DFT results

Compound, Space group, Theory, Linear pressure coefficient of E_g [meV/GPa], Calculated hydrostatic deformation potential of the gap (dE_g/dlnV) [eV], Calculated slope of the minimum direct gap vs. ln(V/V_0) [eV], Bulk modulus [GPa]
BaTa2S6, C2/m, r2SCAN+rVV10, -59.9, 2.35, 2.92, 39.3